Relaxed structures from a DFT study of Cr on Mo's site in free-standing monolayer MoSSe (Janus 2H)

They can include metastable forms and reference structures, such as a clean host or a free molecule. Learned potentials proposed many of the starting structures, and made any amorphous part.

A slab (CrMo35S36Se36, charge -2, net moment 2 μB), relaxed in r2SCAN+rVV10:
108
Lattice="19.4219 0 0 -9.7109 16.8198 0 0 0 19" pbc="T T F"
Se 3.241 1.871 7.897
Se 6.474 1.868 7.891
Se 9.711 1.867 7.89
Se 12.948 1.868 7.891
Se 16.182 1.87 7.897
Se -1.61 4.665 7.882
Se 1.611 4.664 7.882
Se 4.853 4.674 7.893
Se 8.091 4.673 7.892
Se 11.332 4.673 7.892
Se 14.57 4.674 7.893
Se -3.232 7.474 7.888
Se 0 7.47 7.893
Se 3.233 7.474 7.888
Se 6.472 7.479 7.891
Se 9.711 7.48 7.892
Se 12.95 7.479 7.891
Se -4.85 10.278 7.887
Se -1.616 10.275 7.885
Se 1.616 10.275 7.885
Se 4.851 10.279 7.888
Se 8.091 10.288 7.892
Se 11.331 10.288 7.893
Se -6.463 13.085 7.884
Se -3.231 13.078 7.887
Se 0 13.077 7.885
Se 3.231 13.078 7.887
Se 6.464 13.085 7.885
Se 9.712 13.1 7.897
Se -8.096 15.896 7.921
Se -4.848 15.88 7.881
Se -1.615 15.881 7.885
Se 1.616 15.881 7.885
Se 4.848 15.88 7.881
Se 8.092 15.893 7.917
Se 0 1.769 7.978
Mo 3.296 0.017 9.585
Mo 16.128 0.015 9.585
Mo 1.66 2.834 9.591
Mo 4.862 2.807 9.584
Mo 8.095 2.801 9.579
Mo 11.328 2.801 9.579
Mo 14.561 2.806 9.584
Mo 17.764 2.835 9.591
Mo -3.223 5.614 9.579
Mo 0 5.604 9.582
Mo 3.224 5.614 9.579
Mo 6.473 5.611 9.579
Mo 9.711 5.609 9.58
Mo 12.95 5.611 9.58
Mo -4.849 8.412 9.578
Mo -1.617 8.413 9.578
Mo 1.618 8.413 9.578
Mo 4.85 8.412 9.578
Mo 8.091 8.415 9.579
Mo 11.332 8.415 9.579
Mo -6.46 11.215 9.578
Mo -3.229 11.21 9.576
Mo 0 11.21 9.576
Mo 3.23 11.21 9.576
Mo 6.461 11.215 9.578
Mo 9.711 11.221 9.58
Mo -8.066 13.996 9.582
Mo -4.842 14.012 9.578
Mo -1.612 14.011 9.576
Mo 1.612 14.011 9.576
Mo 4.842 14.012 9.578
Mo 8.067 13.997 9.583
Cr 9.706 16.697 9.603
Mo -3.228 16.806 9.577
Mo 0 16.813 9.577
Mo 3.228 16.806 9.577
S 0 1.771 11.023
S 3.252 1.871 11.109
S 6.481 1.862 11.099
S 9.711 1.864 11.099
S 12.942 1.862 11.099
S 16.171 1.871 11.109
S -1.615 4.681 11.119
S 1.616 4.68 11.119
S 4.851 4.68 11.099
S 8.091 4.672 11.099
S 11.331 4.672 11.099
S 14.572 4.68 11.099
S -3.232 7.479 11.102
S 0 7.478 11.099
S 3.232 7.479 11.102
S 6.471 7.48 11.1
S 9.711 7.481 11.099
S 12.951 7.48 11.1
S -4.847 10.279 11.101
S -1.615 10.278 11.101
S 1.615 10.278 11.101
S 4.847 10.279 11.101
S 8.089 10.287 11.098
S 11.334 10.287 11.098
S -6.455 13.079 11.108
S -3.226 13.076 11.1
S 0 13.076 11.1
S 3.226 13.076 11.1
S 6.456 13.078 11.108
S 9.712 13.094 11.098
S -8.094 15.894 11.069
S -4.834 15.875 11.111
S -1.613 15.877 11.101
S 1.613 15.877 11.101
S 4.835 15.875 11.111
S 8.09 15.892 11.073

A slab (CrMo35S36Se36, charge -2, net moment 4 μB), relaxed in r2SCAN+rVV10:
108
Lattice="19.4219 0 0 -9.7109 16.8198 0 0 0 19" pbc="T T F"
Se -1.608 4.722 7.848
Se 4.817 15.851 7.848
Se 3.232 1.872 7.892
Se 6.475 1.869 7.883
Se 9.72 1.867 7.883
Se 12.973 1.862 7.895
Se 1.617 4.681 7.878
Se 4.854 4.672 7.887
Se 8.098 4.669 7.884
Se 11.343 4.664 7.89
Se 14.585 4.653 7.895
Se -3.239 7.485 7.879
Se 0.005 7.492 7.876
Se 3.238 7.48 7.874
Se 6.477 7.473 7.882
Se 9.716 7.472 7.884
Se 12.954 7.468 7.883
Se -4.856 10.281 7.874
Se -1.621 10.284 7.868
Se 1.614 10.281 7.867
Se 4.852 10.275 7.875
Se 8.091 10.279 7.887
Se 11.329 10.277 7.884
Se -6.473 13.083 7.881
Se -3.236 13.081 7.872
Se -0.006 13.081 7.868
Se 3.225 13.069 7.876
Se 6.465 13.078 7.878
Se 9.705 13.084 7.892
Se -8.076 15.876 7.886
Se -4.855 15.884 7.881
Se -1.621 15.884 7.874
Se 1.609 15.882 7.879
Se -0.005 1.822 7.985
Se 16.244 1.834 7.956
Se 8.132 15.914 7.988
Mo 3.273 0.008 9.581
Mo 4.861 2.803 9.576
Mo 8.1 2.8 9.571
Mo 11.34 2.792 9.577
Mo 14.578 2.796 9.593
Mo 1.659 2.85 9.59
Mo -1.591 2.971 9.612
Mo -3.224 5.629 9.576
Mo 0.001 5.639 9.573
Mo 3.231 5.625 9.57
Mo 6.477 5.606 9.571
Mo 9.717 5.602 9.573
Mo 12.962 5.603 9.577
Mo -4.853 8.418 9.568
Mo -1.616 8.426 9.563
Mo 1.621 8.425 9.563
Mo 4.853 8.411 9.567
Mo 8.094 8.407 9.571
Mo 11.336 8.405 9.571
Mo -6.463 11.21 9.569
Mo -3.233 11.213 9.562
Mo -0.004 11.215 9.559
Mo 3.225 11.203 9.563
Mo 6.455 11.209 9.571
Mo 9.713 11.208 9.576
Mo -4.843 14.009 9.568
Mo -1.617 14.012 9.562
Mo 1.605 14.006 9.563
Mo 4.827 13.999 9.573
Mo 8.072 13.957 9.591
Mo 11.339 13.981 9.581
Cr -9.573 16.743 9.627
Mo 6.342 16.712 9.613
Mo -3.229 16.811 9.569
Mo -0.006 16.813 9.569
Mo 3.224 16.797 9.576
S 0.002 1.831 11.038
S 8.129 15.904 11.036
S 16.237 1.838 11.073
S 3.249 1.871 11.104
S 6.482 1.863 11.092
S 9.715 1.861 11.094
S 12.955 1.853 11.102
S 1.621 4.705 11.109
S 4.853 4.68 11.089
S 8.096 4.669 11.093
S 11.339 4.666 11.094
S 14.583 4.673 11.101
S -3.234 7.5 11.091
S 0.006 7.507 11.09
S 3.234 7.488 11.091
S 6.473 7.476 11.09
S 9.715 7.473 11.093
S 12.956 7.475 11.094
S -4.848 10.283 11.091
S -1.617 10.287 11.087
S 1.61 10.283 11.088
S 4.843 10.274 11.091
S 8.084 10.276 11.089
S 11.338 10.275 11.092
S -6.457 13.071 11.096
S -3.228 13.076 11.089
S -0.007 13.076 11.087
S 3.212 13.061 11.09
S 6.446 13.062 11.109
S 9.715 13.07 11.105
S -8.05 15.862 11.109
S -4.836 15.875 11.097
S -1.618 15.876 11.091
S 1.599 15.87 11.092
S -1.606 4.771 11.152
S 4.775 15.824 11.152

A slab (CrMo35S36Se36), relaxed in HSE06:
108
Lattice="19.289 0 0 -9.6445 16.7047 0 0 0 19" pbc="T T F"
Se -0.001 1.788 7.942
Se 3.212 1.854 7.896
Se 6.427 1.855 7.9
Se 9.644 1.855 7.901
Se 12.861 1.855 7.9
Se 16.076 1.854 7.896
Se -1.603 4.627 7.899
Se 1.601 4.627 7.899
Se 4.82 4.638 7.9
Se 8.036 4.639 7.901
Se 11.252 4.639 7.901
Se 14.468 4.638 7.9
Se -3.215 7.42 7.901
Se -0.001 7.419 7.901
Se 3.213 7.42 7.901
Se 6.428 7.424 7.901
Se 9.644 7.425 7.901
Se 12.859 7.424 7.9
Se -4.826 10.211 7.901
Se -1.609 10.207 7.901
Se 1.608 10.207 7.901
Se 4.824 10.211 7.901
Se 8.037 10.21 7.9
Se 11.251 10.21 7.9
Se -6.439 13.003 7.899
Se -3.22 12.994 7.901
Se -0.001 12.993 7.901
Se 3.218 12.994 7.901
Se 6.437 13.003 7.899
Se 9.644 12.995 7.896
Se -8.096 15.81 7.942
Se -4.837 15.778 7.899
Se -1.612 15.777 7.901
Se 1.61 15.777 7.901
Se 4.835 15.777 7.899
Se 8.095 15.81 7.942
Cr -0.001 -0.001 9.567
Mo 3.201 0.005 9.582
Mo 6.421 0 9.582
Mo 9.644 0 9.583
Mo 12.867 0 9.582
Mo 16.086 0.005 9.582
Mo 1.606 2.769 9.582
Mo 4.819 2.782 9.582
Mo 8.035 2.782 9.583
Mo 11.252 2.782 9.583
Mo 14.469 2.782 9.582
Mo 17.682 2.769 9.582
Mo -3.212 5.56 9.582
Mo -0.001 5.559 9.582
Mo 3.21 5.56 9.582
Mo 6.427 5.567 9.583
Mo 9.644 5.568 9.583
Mo 12.86 5.567 9.583
Mo -1.608 8.349 9.582
Mo 1.607 8.349 9.583
Mo -4.823 8.352 9.582
Mo 4.822 8.351 9.583
Mo 8.036 8.353 9.583
Mo 11.252 8.353 9.583
Mo -6.435 11.143 9.582
Mo -3.218 11.137 9.583
Mo -0.001 11.136 9.583
Mo 3.216 11.137 9.583
Mo 6.433 11.143 9.582
Mo 9.644 11.139 9.582
Mo -4.83 13.924 9.582
Mo -1.61 13.921 9.583
Mo 1.609 13.921 9.583
Mo 4.829 13.924 9.583
Mo 8.048 13.928 9.583
Mo 11.239 13.928 9.583
S -0.001 1.773 11.042
S -8.109 15.817 11.042
S 8.107 15.817 11.042
S 3.211 1.854 11.104
S 6.426 1.854 11.098
S 9.644 1.855 11.098
S 12.861 1.855 11.098
S 16.077 1.854 11.104
S -1.603 4.626 11.098
S 1.602 4.626 11.098
S 4.819 4.638 11.098
S 8.035 4.639 11.098
S 11.252 4.639 11.098
S 14.468 4.638 11.098
S -3.215 7.419 11.097
S -0.001 7.419 11.097
S 3.213 7.419 11.097
S 6.428 7.424 11.098
S 9.644 7.425 11.098
S 12.859 7.424 11.098
S -4.826 10.211 11.097
S -1.609 10.207 11.097
S 1.608 10.207 11.097
S 4.825 10.211 11.097
S 8.037 10.211 11.098
S 11.251 10.211 11.098
S -6.439 13.003 11.098
S -3.22 12.994 11.097
S -0.001 12.993 11.098
S 3.218 12.994 11.097
S 6.438 13.003 11.099
S 9.644 12.996 11.104
S -4.837 15.778 11.098
S -1.612 15.778 11.097
S 1.611 15.778 11.097
S 4.835 15.778 11.099

A slab (CrMo35S36Se36, charge -1, net moment 1 μB), relaxed in HSE06:
108
Lattice="19.289 0 0 -9.6445 16.7047 0 0 0 19" pbc="T T F"
Se 3.197 1.841 7.912
Se 6.422 1.85 7.899
Se 9.636 1.855 7.896
Se 12.843 1.858 7.897
Se 16.041 1.873 7.898
Se -1.613 4.632 7.891
Se 1.592 4.62 7.901
Se 4.811 4.631 7.903
Se 8.028 4.64 7.899
Se 11.243 4.643 7.897
Se 14.455 4.65 7.898
Se -3.214 7.422 7.893
Se 0 7.414 7.899
Se 3.211 7.415 7.899
Se 6.425 7.424 7.898
Se 9.638 7.429 7.898
Se 12.854 7.429 7.896
Se -4.815 10.202 7.893
Se -1.6 10.201 7.892
Se 1.612 10.203 7.894
Se 4.826 10.212 7.898
Se 8.038 10.219 7.901
Se 11.251 10.215 7.899
Se -6.408 12.978 7.893
Se -3.2 12.982 7.892
Se 0.008 12.986 7.892
Se 3.222 12.995 7.898
Se 6.438 13.013 7.899
Se 9.647 13.012 7.911
Se -8.007 15.758 7.919
Se -4.801 15.762 7.894
Se -1.6 15.771 7.893
Se 1.607 15.774 7.892
Se 4.825 15.783 7.89
Se -0.028 1.782 7.959
Se 8.086 15.835 7.958
Mo 16.018 0.049 9.588
Mo 1.598 2.783 9.593
Mo 4.817 2.774 9.584
Mo 8.029 2.781 9.579
Mo 11.237 2.786 9.578
Mo 14.44 2.797 9.582
Mo 17.609 2.806 9.589
Mo -3.215 5.577 9.578
Mo -0.008 5.559 9.582
Mo 3.203 5.56 9.581
Mo 6.421 5.567 9.58
Mo 9.636 5.571 9.579
Mo 12.849 5.577 9.578
Mo 1.607 8.349 9.578
Mo -4.82 8.351 9.577
Mo -1.607 8.35 9.576
Mo 4.819 8.352 9.579
Mo 8.032 8.357 9.579
Mo 11.248 8.358 9.578
Mo -6.417 11.127 9.579
Mo -3.205 11.129 9.575
Mo 0.006 11.131 9.575
Mo 3.215 11.135 9.577
Mo 6.429 11.147 9.58
Mo 9.648 11.143 9.583
Mo -7.996 13.897 9.588
Mo -4.8 13.905 9.578
Mo -1.597 13.912 9.575
Mo 1.608 13.918 9.575
Mo 4.824 13.929 9.581
Mo 8.031 13.926 9.591
Cr -9.53 16.636 9.603
Mo -6.391 16.678 9.589
Mo -3.202 16.695 9.579
Mo 0 16.7 9.576
Mo 3.206 16.697 9.577
S -0.028 1.781 11.045
S 8.086 15.834 11.044
S 3.206 1.842 11.099
S 6.427 1.848 11.096
S 9.636 1.852 11.093
S 12.838 1.854 11.092
S 16.031 1.878 11.11
S -1.62 4.647 11.109
S 1.593 4.632 11.103
S 4.814 4.634 11.095
S 8.029 4.639 11.093
S 11.243 4.643 11.093
S 14.456 4.656 11.092
S -3.214 7.427 11.094
S -0.002 7.421 11.092
S 3.211 7.42 11.094
S 6.425 7.425 11.094
S 9.639 7.428 11.093
S 12.856 7.43 11.093
S -4.811 10.202 11.094
S -1.6 10.204 11.092
S 1.61 10.205 11.093
S 4.822 10.211 11.093
S 8.036 10.216 11.094
S 11.255 10.211 11.095
S -6.398 12.972 11.102
S -3.197 12.98 11.094
S 0.007 12.986 11.092
S 3.215 12.993 11.091
S 6.428 13.006 11.101
S 9.65 13.004 11.098
S -7.998 15.751 11.093
S -4.791 15.756 11.103
S -1.597 15.767 11.094
S 1.604 15.772 11.094
S 4.809 15.78 11.108

A slab (CrMo35S36Se36, charge -1, net moment 1 μB), relaxed in HSE06:
108
Lattice="19.289 0 0 -9.6445 16.7047 0 0 0 19" pbc="T T F"
Se 3.198 1.843 7.912
Se 6.422 1.853 7.901
Se 9.636 1.857 7.898
Se 12.843 1.86 7.899
Se 16.041 1.875 7.898
Se -1.613 4.635 7.89
Se 1.592 4.622 7.9
Se 4.812 4.633 7.904
Se 8.028 4.642 7.901
Se 11.242 4.646 7.899
Se 14.455 4.652 7.898
Se -3.214 7.425 7.894
Se 0 7.417 7.9
Se 3.212 7.418 7.901
Se 6.425 7.427 7.901
Se 9.638 7.431 7.901
Se 12.854 7.432 7.898
Se -4.815 10.204 7.895
Se -1.6 10.204 7.894
Se 1.613 10.206 7.897
Se 4.826 10.214 7.902
Se 8.038 10.221 7.905
Se 11.251 10.217 7.901
Se -6.408 12.98 7.895
Se -3.2 12.984 7.894
Se 0.008 12.988 7.895
Se 3.222 12.997 7.901
Se 6.437 13.015 7.902
Se 9.647 13.013 7.913
Se -8.007 15.759 7.919
Se -4.801 15.764 7.895
Se -1.6 15.772 7.895
Se 1.607 15.776 7.895
Se 4.824 15.784 7.892
Se -0.027 1.784 7.958
Se 8.086 15.836 7.958
Mo 16.018 0.051 9.589
Mo 1.598 2.785 9.592
Mo 4.817 2.776 9.585
Mo 8.029 2.783 9.581
Mo 11.237 2.788 9.58
Mo 14.441 2.799 9.582
Mo 17.609 2.808 9.588
Mo -3.214 5.578 9.578
Mo -0.008 5.561 9.582
Mo 3.203 5.562 9.582
Mo 6.421 5.569 9.582
Mo 9.636 5.573 9.581
Mo 12.849 5.579 9.579
Mo -4.82 8.353 9.578
Mo -1.607 8.352 9.578
Mo 1.607 8.351 9.58
Mo 4.819 8.354 9.582
Mo 8.032 8.359 9.583
Mo 11.248 8.36 9.581
Mo -6.417 11.129 9.581
Mo -3.204 11.131 9.577
Mo 0.006 11.133 9.578
Mo 3.215 11.137 9.581
Mo 6.429 11.149 9.584
Mo 9.649 11.145 9.586
Mo -7.996 13.899 9.589
Mo -4.799 13.907 9.579
Mo -1.597 13.914 9.577
Mo 1.608 13.921 9.579
Mo 4.824 13.931 9.584
Mo 8.031 13.928 9.593
Cr -9.53 16.638 9.602
Mo -6.391 16.68 9.588
Mo -3.202 16.697 9.581
Mo 0 16.702 9.579
Mo 3.206 16.699 9.579
S -0.028 1.783 11.044
S 8.086 15.837 11.045
S 3.205 1.844 11.099
S 6.427 1.85 11.097
S 9.636 1.855 11.095
S 12.839 1.856 11.093
S 16.032 1.881 11.11
S -1.619 4.649 11.108
S 1.593 4.633 11.103
S 4.813 4.636 11.096
S 8.029 4.641 11.096
S 11.243 4.645 11.094
S 14.457 4.658 11.093
S -3.214 7.428 11.095
S -0.002 7.422 11.093
S 3.21 7.421 11.096
S 6.425 7.427 11.098
S 9.64 7.43 11.096
S 12.857 7.432 11.094
S -4.811 10.203 11.095
S -1.6 10.205 11.094
S 1.609 10.207 11.096
S 4.822 10.213 11.097
S 8.036 10.218 11.097
S 11.256 10.213 11.098
S -6.398 12.975 11.104
S -3.197 12.982 11.096
S 0.006 12.988 11.095
S 3.216 12.995 11.094
S 6.428 13.008 11.104
S 9.651 13.007 11.1
S -7.998 15.754 11.093
S -4.791 15.758 11.103
S -1.598 15.769 11.096
S 1.604 15.774 11.096
S 4.809 15.783 11.109

A slab (CrMo35S36Se36, charge -2, net moment 2 μB), relaxed in HSE06:
108
Lattice="19.289 0 0 -9.6445 16.7047 0 0 0 19" pbc="T T F"
Se 3.22 1.859 7.909
Se 6.43 1.857 7.899
Se 9.643 1.857 7.895
Se 12.857 1.857 7.898
Se 16.068 1.859 7.907
Se -1.601 4.635 7.887
Se 1.6 4.636 7.888
Se 4.818 4.645 7.9
Se 8.034 4.644 7.898
Se 11.252 4.644 7.898
Se 14.469 4.645 7.899
Se -3.212 7.426 7.893
Se -0.001 7.42 7.898
Se 3.21 7.426 7.893
Se 6.427 7.43 7.897
Se 9.643 7.431 7.898
Se 12.859 7.43 7.896
Se -4.818 10.209 7.893
Se -1.606 10.207 7.89
Se 1.604 10.207 7.89
Se 4.816 10.209 7.893
Se 8.035 10.22 7.9
Se 11.252 10.22 7.9
Se -6.418 12.994 7.892
Se -3.209 12.99 7.893
Se -0.001 12.989 7.889
Se 3.208 12.99 7.893
Se 6.417 12.994 7.892
Se 9.643 13.014 7.911
Se -8.031 15.784 7.927
Se -4.811 15.773 7.889
Se -1.604 15.774 7.891
Se 1.602 15.774 7.89
Se 4.811 15.772 7.888
Se 8.031 15.783 7.928
Se 0 1.757 7.985
Mo 3.281 0.015 9.588
Mo 16.007 0.016 9.587
Mo 1.649 2.824 9.592
Mo 4.831 2.791 9.583
Mo 8.039 2.785 9.577
Mo 11.248 2.785 9.577
Mo 14.457 2.791 9.582
Mo 17.639 2.823 9.591
Mo -3.204 5.58 9.576
Mo -0.001 5.569 9.58
Mo 3.202 5.581 9.577
Mo 6.428 5.576 9.578
Mo 9.644 5.573 9.577
Mo 12.859 5.576 9.577
Mo -4.818 8.356 9.575
Mo -1.608 8.358 9.574
Mo 1.606 8.358 9.574
Mo 4.816 8.356 9.576
Mo 8.034 8.359 9.578
Mo 11.253 8.359 9.577
Mo -6.416 11.137 9.578
Mo -3.207 11.134 9.574
Mo -0.001 11.135 9.572
Mo 3.205 11.134 9.574
Mo 6.415 11.137 9.578
Mo 9.643 11.144 9.581
Mo -8.004 13.899 9.586
Mo -4.807 13.916 9.577
Mo -1.601 13.917 9.573
Mo 1.599 13.917 9.573
Mo 4.806 13.916 9.577
Mo 8.002 13.898 9.586
Cr 9.645 16.569 9.612
Mo -3.202 16.693 9.577
Mo -0.001 16.701 9.575
Mo 3.201 16.693 9.575
S -0.001 1.763 11.02
S 3.232 1.861 11.1
S 6.437 1.851 11.091
S 9.644 1.854 11.09
S 12.85 1.851 11.09
S 16.055 1.861 11.1
S 8.035 4.643 11.091
S 11.252 4.643 11.09
S -1.607 4.656 11.112
S 1.604 4.656 11.113
S 4.817 4.652 11.09
S 14.47 4.652 11.089
S -3.211 7.431 11.092
S -0.001 7.43 11.089
S 3.209 7.432 11.093
S 6.426 7.432 11.091
S 9.644 7.431 11.091
S 12.861 7.431 11.091
S -4.813 10.208 11.092
S -1.604 10.209 11.091
S 1.602 10.21 11.091
S 4.811 10.209 11.092
S 8.031 10.217 11.091
S 11.256 10.216 11.091
S -6.407 12.985 11.102
S -3.203 12.987 11.091
S -0.001 12.988 11.09
S 3.201 12.988 11.091
S 6.405 12.985 11.102
S 9.644 13.005 11.09
S -8.022 15.777 11.076
S -4.794 15.766 11.106
S -1.599 15.769 11.093
S 1.599 15.77 11.092
S 4.793 15.767 11.105
S 8.021 15.777 11.076

A slab (CrMo35S36Se36, charge +1, net moment 1 μB), relaxed in rev-vdW-DF2:
108
Lattice="19.416 0 0 -9.708 16.8147 0 0 0 19" pbc="T T F"
Se -0.001 1.804 7.921
Se 3.235 1.87 7.874
Se 6.472 1.867 7.876
Se 9.707 1.867 7.876
Se 12.946 1.869 7.877
Se 16.184 1.866 7.876
Se -1.612 4.661 7.875
Se 1.615 4.658 7.875
Se 4.851 4.669 7.876
Se 8.09 4.672 7.875
Se 11.329 4.669 7.876
Se 14.562 4.668 7.877
Se -3.234 7.468 7.877
Se -0.001 7.468 7.877
Se 3.235 7.471 7.876
Se 6.473 7.473 7.875
Se 9.707 7.473 7.875
Se 12.945 7.475 7.876
Se -4.858 10.277 7.877
Se -1.619 10.277 7.876
Se 1.621 10.274 7.876
Se 4.855 10.277 7.876
Se 8.09 10.279 7.876
Se 11.327 10.276 7.876
Se -6.48 13.091 7.876
Se -3.238 13.079 7.877
Se -0.002 13.078 7.876
Se 3.24 13.082 7.877
Se 6.482 13.087 7.875
Se 9.706 13.078 7.874
Se -8.142 15.911 7.918
Se -4.869 15.881 7.876
Se -1.622 15.884 7.877
Se 1.623 15.881 7.877
Se 4.865 15.88 7.875
Se 8.145 15.913 7.921
Mo 3.226 0.012 9.586
Mo 6.461 -0.002 9.583
Mo 12.952 0.005 9.584
Mo 16.183 0.002 9.587
Mo 1.616 2.789 9.586
Mo 4.857 2.799 9.584
Mo 8.09 2.806 9.583
Mo 11.323 2.799 9.584
Mo 14.569 2.799 9.585
Mo 17.797 2.799 9.587
Mo 0.004 5.595 9.584
Mo 3.233 5.603 9.583
Mo 6.468 5.603 9.583
Mo 9.712 5.603 9.583
Mo 12.945 5.609 9.584
Mo 16.179 5.595 9.584
Mo -4.85 8.405 9.583
Mo -1.618 8.41 9.583
Mo 1.615 8.403 9.583
Mo 4.858 8.405 9.583
Mo 8.09 8.412 9.583
Mo 11.323 8.406 9.584
Mo -6.476 11.22 9.584
Mo -3.242 11.209 9.583
Mo 0.004 11.207 9.583
Mo 3.238 11.215 9.583
Mo 6.472 11.213 9.583
Mo 9.712 11.209 9.584
Mo -4.856 14.014 9.585
Mo -1.62 14.018 9.583
Mo 1.616 14.011 9.584
Mo 4.865 14.013 9.584
Mo 8.1 14.02 9.587
Mo 11.311 14.015 9.587
Cr -9.698 16.809 9.574
Mo 0.004 16.813 9.583
S -0.001 1.79 11.065
S 3.236 1.871 11.126
S 6.473 1.867 11.119
S 9.706 1.867 11.118
S 12.945 1.87 11.119
S 16.184 1.866 11.126
S -1.613 4.664 11.12
S 1.616 4.659 11.12
S 4.851 4.669 11.118
S 8.09 4.673 11.118
S 11.329 4.669 11.118
S 14.561 4.669 11.119
S -3.233 7.468 11.117
S -0.002 7.468 11.117
S 3.236 7.472 11.117
S 6.474 7.472 11.118
S 9.706 7.472 11.118
S 12.944 7.476 11.118
S -4.859 10.277 11.117
S -1.619 10.278 11.117
S 1.621 10.274 11.116
S 4.855 10.276 11.117
S 8.09 10.279 11.118
S 11.328 10.275 11.119
S -6.479 13.09 11.12
S -3.237 13.079 11.117
S -0.002 13.078 11.117
S 3.239 13.082 11.117
S 6.482 13.085 11.12
S 9.706 13.077 11.126
S -8.153 15.917 11.067
S -4.868 15.881 11.119
S -1.621 15.885 11.117
S 1.623 15.88 11.117
S 4.863 15.88 11.121
S 8.157 15.921 11.066
